Calculated properties

Calculations on beryllium hopping between interstitial positions in TiTaN$_{2}$ (No. 141) (alloy with an ordered atomic arrangement) with r²SCAN yield a Q$_{Bader}$(Be), lowest-energy state of 1.67 e, a magnetic moment of Be in the lowest-energy state of 0 Bohr magnetons, a defect relaxation volume in the ground state of 9.8 Å^3 and a d$_{min}$(Be-N) in the lowest-energy configuration of 1.67 Å.
With r²SCAN, we obtain for vacancy-assisted beryllium migration in RuTi (No. 221) (Ru-site substitutional–vacancy pair, vacancy also on the Ru site) (remark: a structure wasn't relaxed in its final electronic state) a Bader charge on Be at the saddle point of 1.40 e, a μ(Be) at the transition state of 0.01 Bohr magnetons, a defect relaxation volume in the saddle-point configuration of -2.7 Å^3, a closest Be-Ru contact in the saddle-point configuration of 2.19 Å and a closest Be-Ti contact in the saddle-point configuration of 2.57 Å.
With r²SCAN, we obtain for a beryllium substitutional on tantalum in Ta$_{4}$N$_{3}$ (No. 139) (rocksalt superstructure with ordered vacancies, minimum over the inequivalent sites) a partial charge on beryllium from Bader analysis of 1.44 e, a local magnetic moment on Be of 0 Bohr magnetons, an Ω$_{rel}$ of -3.4 Å^3 and a nearest Be–N separation of 1.73 Å.
With r²SCAN, we obtain for substitutional beryllium in Re (No. 194) a partial charge on beryllium from Bader analysis of 1.35 e, a local magnetic moment on Be of 0 Bohr magnetons, an Ω$_{rel}$ of -3.8 Å^3 and a nearest Be–Re separation of 2.71 Å.
Calculations on vacancy-assisted beryllium migration in TaSi$_{2}$ (No. 180) (Si-site substitutional–vacancy pair, vacancy also on the Si site) with r²SCAN yield a Q$_{Bader}$(Be), lowest-energy state of 1.13 e, a magnetic moment of Be in the lowest-energy state of 0 Bohr magnetons, a defect relaxation volume in the ground state of -3.2 Å^3, a d$_{min}$(Be-Si) in the lowest-energy configuration of 2.45 Å and a d$_{min}$(Be-Ta) in the lowest-energy configuration of 2.61 Å.
With r²SCAN, we obtain for Be on Nb's site in NbC (Fm-3m) a partial charge on beryllium from Bader analysis of 1.71 e, a local magnetic moment on Be of 0 Bohr magnetons, an Ω$_{rel}$ of -2.7 Å^3 and a nearest Be–C separation of 1.88 Å.